First-principles data

According to HISS, MgIn2Po4 (I-42m) has a calculated Eg^dir of 0.742 eV and a mh* (harmonic average over directions) of 0.145 mₑ.

At the MS1 level, the (101) face of TiNb4Ge3 (I4/mcm) (11.2 Å thin film) shows an E_vac − EF of 4.00 eV.

At the PBEsol+SOC level, the (110) face of ScZrRuFe (F-43m) (4.5 Å thin film) shows an E_vac − EF of 3.68 eV.

According to mBEEF, Sc substituting for As in Cu3AsS4 (P-43m) (1 in 4) (remark: doubtful: it includes the strain energy of another functional's geometry) has a ΔE_sub of -4.15 eV.

At the r²SCAN level, Nb3W4 (R-3m) shows a D(E) averaged from about 0.2 eV below to about 0.2 eV above EF of 0.547 states/eV per atom.

According to GAM, Cu2NiAu3Ag3In6 (R3) has a calculated E_gap of 0.00 eV.

According to r²SCAN, the neutral Ag_Pt defect (next to 12 Pt) in Pt7Ag (Fm-3m) (supercell size: 32 atoms) has a mean outward relaxation of the nearest neighbours around the defect of 0.013 angstrom and a largest atomic shift in the host crystal of 0.013 angstrom.

According to vdW-DF-cx, the (10-10) face of Mg2Ag3In (P-3m1) (8.1 Å thin film) has an E_vac − EF of 3.57 eV.

At the GAM level, the (110) face of Ag2HgGeSe2Te2 (Fmm2) (6.1 Å thin film) (remark: doubtful: the cells may differ in a second way, such as a distortion that only some of them made, so their differences needn't come from the stated change) shows an E_vac − E_CBM of 4.24 eV.

According to r2SCAN0, LaBiO4 (I4_1/a) has a calculated E_gap of 3.91 eV.

At the HSE06 level, the neutral V_Pt defect in Ta4FePt (P4/mcc) (supercell size: 24 atoms) shows a D(E) averaged from about 0.4 eV below to about 0.4 eV above EF of 0.722 states/eV per atom.

According to HSE06, V4ZnGeC2 (P-6m2) has a D(E) averaged from about 0.2 eV below to about 0.2 eV above EF of 0.424 states/eV per atom.